Crystal & Space group & Case & Theory & Result \\
\hline
Ba2AgAuSb2 & P-6m2 & Si substituting for Sb (next to 3 Ag), 1 in 8 & PBEsol & density of electronic states g(E) within roughly 0.4 eV on either side of the Fermi level 0.247 states/eV per atom \\
(001) FePd$_5$Cu$_6$ surface & Immm & 11.5 Å film & PBEsol+DMFT & calculated band gap E$_g$ 0.00 eV \\